Calculated properties

Compound & Symmetry & Case & Theory & Remark & Result & observed \\
\hline
Nb4NiCu3 & Pmm2 & - & BLYP & - & density of states within about 0.4 eV of the Fermi level 0.737 states/eV per atom & - \\
(100)-oriented Zr₂Ag₃ surface & P4/nmm & 3.5 Å slab & r2SCAN & - & mean distance to the nearest neighbour 2.814 Å; distance between the film's outermost nuclei 1.787 Å; shortest distance between two atoms 2.790 Å & - \\
In₃Al₃P₂Sb₄ & P1 & V_{P}⁰ (next to 3 Al and 1 In), 24-atom cell, chemical potentials of the pure elements & r2SCAN+D3(BJ)-ATM & - & defect formation energy 3.22 eV & - \\
Mo2V2S5Te3 & Cm & Sb substituting for Te (site 3 of 3), 1 in 6 & rVV10 & - & substitution energy 0.42 eV & - \\
(100)-oriented Ti₂Mo₃ surface & C2/m & 12.7 Å slab & PBEsol & - & density of states within about 0.2 eV of the Fermi level 1.157 states/eV per atom & - \\
Ir2In3 & P-3m1 & - & v2-sregTM & - & density of states within about 0.2 eV of the Fermi level 0.607 states/eV per atom & - \\
TiNi2Ga & P4/mmm & - & HSE06 & - & computed band gap 0.00 eV & - \\
ordered In₀.₅Al₀.₅N & Pna2₁ & - & HSE06 & - & computed band gap 2.83 eV & In0.5Al0.5N (alloy, wurtzite, P63mc): optical gap 2.56 eV (film, sputtered on sapphire, degenerate n-type 10^20-10^21 cm-3, Burstein-Moss shifted) \\
MnPt₃Sb₈ & R-3 & - & HSE06 & not the ground state & net moment 0.25 μB per atom & - \\
AgCuIn₄ & Cccm & - & r2SCAN & - & density of states within about 0.4 eV of the Fermi level 0.337 states/eV per atom & - \\
Pt₄TiSi₃ & Cmm2 & - & r2SCAN & doubtful: the cells may differ in a second way, such as a distortion that only some of them made, so their differences needn't come from the stated change & density of states within about 0.4 eV of the Fermi level 0.352 states/eV per atom & - \\
Si5CGe4 & P1 & - & rSCAN & - & density of states within about 0.4 eV of the Fermi level 0.044 states/eV per atom & - \\
Ba2NbN3 & C2/c & neutral N vacancy (site 2 of 4), 24-atom cell, from the pure elements & HSE06 & doubtful: it includes the strain energy of another functional's geometry & defect formation energy 3.49 eV & - \\
Ba₂H₂BrCl₃ & Pm & - & r2SCAN & - & elastic Debye temperature 182.5 K & - \\
YLuGe₂O₇ & C2 & V_{O}⁰ (site 2 of 4), 33-atom cell, chemical potentials of the pure elements & HSE06 & doubtful: it includes the strain energy of another functional's geometry & defect formation energy 4.08 eV & - \\
Hf3Cu & P4/mmm & - & r2SCAN+rVV10 & - & volume 19.2 Å³ per atom & - \\